{"compound": "SrLa₂Ga₃ intermetallic", "space_group": "No. 123", "method": "MACE-MPA-0 (machine-learned potential)", "remark": "without LO-TO splitting", "top optical phonon [cm-1]": 129}
{"compound": "RuAgCu₂ intermetallic", "space_group": "No. 25", "method": "HSE06", "remark": "without LO-TO splitting", "top optical phonon [cm-1]": 216}
{"compound": "TaSe2", "space_group": "R-3m", "system": "+2% biaxial strain in the (0001) plane", "method": "r2SCAN+D3(BJ)", "remark": "without LO-TO splitting", "top optical phonon [cm-1]": 259}
{"compound": "Ag8CuNi", "space_group": "Cmmm", "system": "-1.5% biaxial strain in the (001) plane", "method": "PBEsol", "remark": "without LO-TO splitting", "top optical phonon [cm-1]": 217}
{"compound": "Al4AsS3", "space_group": "I4/mmm", "system": "+2.4% uniaxial strain along [001]", "method": "r2SCAN", "remark": "without LO-TO splitting", "top optical phonon [cm-1]": 293}
{"compound": "rubidium aluminum indium iodide RbAlIn₂I₆", "space_group": "No. 146", "method": "HISS", "remark": "without LO-TO splitting", "top optical phonon [cm-1]": 220}
{"compound": "AlInTeS5", "space_group": "P1", "system": "on the lattice of InGaTeS5", "method": "r2SCAN", "remark": "without LO-TO splitting", "top optical phonon [cm-1]": 486}
{"compound": "Zr2AgAl", "space_group": "P4/mmm", "system": "+1% uniaxial strain along [110]", "method": "r2SCAN", "remark": "without LO-TO splitting", "top optical phonon [cm-1]": 301}
{"compound": "Ca₂AsCl", "space_group": "No. 123", "method": "PBEsol", "remark": "without LO-TO splitting", "top optical phonon [cm-1]": 220}
{"compound": "ordered BaZr₀.₅Ti₀.₅N₂", "space_group": "No. 99", "system": "(001) biaxial strain, ε = -1.2%", "method": "PBEsol", "remark": "without LO-TO splitting", "top optical phonon [cm-1]": 762}
{"compound": "In₅NAs₄", "space_group": "No. 44", "method": "r2SCAN", "remark": "without LO-TO splitting", "top optical phonon [cm-1]": 497}
{"compound": "NiZnAl", "space_group": "Pmmm", "method": "HSE06", "remark": "without LO-TO splitting", "top optical phonon [cm-1]": 372}
{"compound": "RhNiIn₂ intermetallic", "space_group": "No. 225", "method": "PET-OMat-S (machine-learned potential)", "remark": "without LO-TO splitting", "top optical phonon [cm-1]": 165}
{"compound": "Pb3HgSeTe3", "space_group": "Amm2", "method": "HSE06", "remark": "without LO-TO splitting", "top optical phonon [cm-1]": 141}
{"compound": "Mn2B", "space_group": "I4/mcm", "system": "on the lattice of Co2B", "method": "HSE06", "remark": "without LO-TO splitting", "top optical phonon [cm-1]": 597}
{"compound": "copper tin chloride Cu₂SnCl₆", "space_group": "No. 148", "method": "HSE06+D3", "remark": "without LO-TO splitting", "top optical phonon [cm-1]": 303}